DFT results

Compound	Symmetry	Case	expt.	Method	Remark	Result
ZrTiN2	P4/mmm	+1.5% biaxial strain in the (100) plane	-	GGA-PBEsol	-	density of states within about 0.2 eV of the Fermi level 0.417 states/eV per atom; mean Fermi velocity 7.266 10⁵ m/s; energy relative to the unstrained cell 8.175 meV/atom; mean in-plane stress, positive in tension 7.919 GPa
Ga2AsSb	Pmm2	+2.4% biaxial strain in the (100) plane	unstrained GaAs0.5Sb0.5 (alloy, F-43m): band gap = 0.81 eV	GGA-PBEsol	-	theoretical band gap 0.0 eV
AlFeBi2O6	R3	-	-	HSE	-	largest spin moment on one atom 4.195 μB
ordered Sn0.5Ge0.5O2	Cmmm	+4.5% [100] uniaxial strain	-	GGA-PBEsol	-	lowest optical phonon at the zone centre (negative if imaginary) 134.0 cm⁻¹
antarcticite (CaH12O6Cl2)	-	-	density = 1.68 g/cm³ (antarcticite), a = 7.88, c = 3.92 Å (J1_3 type)	GGA-PBEsol	-	density 1.795 g/cm³; mean distance to the nearest neighbour 1.174 Å; lattice constant a 7.751 Å; lattice constant c 3.895 Å; mean distance from the Cl site to its 6 nearest neighbours 2.172 Å
MoZrNa2O6	R3	-	-	LAK	doubtful: it includes the strain energy of another functional's geometry	formation energy -2.7 eV/atom
GaAlAsSb	Pmm2	-1% biaxial strain in the (001) plane	-	DFT-LDA	-	volume 25 Å³/atom
GaCo3Mn3Ge	P4mm	-2% [001] uniaxial strain	-	GGA-PBEsol	-	volume 11 Å³/atom
HfSiCSn	P3m1	at the lattice parameters of GeSiCSn	-	vdW-DF-C09	-	density of states within about 0.4 eV of the Fermi level 0.529 states/eV per atom
HfTeF2	P4/mmm	-	-	GGA-PBEsol	-	formation energy -2.5 eV/atom
ordered Sn0.5Si0.5O2	Cmmm	-	-	r2SCAN+D3(BJ)	-	theoretical smallest direct gap 3.112 eV
VZr3S8	-	two-dimensional crystal	-	GGA-PBEsol	-	formation energy -1.3 eV/atom